formula; symmetry; system; method; result
Cs4AuCuAs2; C2/m; +1.5% uniaxial strain along [100]; GGA-PBEsol; cell volume per atom 34.0 Å3/atom
Ta3Sn; Pm-3n; -; r2SCAN+D3(BJ)+SOC; ΔEf -0.11 eV atom⁻¹
Sc2RhNi; P4/mmm; -; optB86b-vdW; frequency of the lowest Γ-point optical mode (negative values denote imaginary frequencies) 126.3 cm^-1
Hf2NbInC; P4/mmm; -; PET-OMat-S (machine-learned potential); ΔEf -0.39 eV atom⁻¹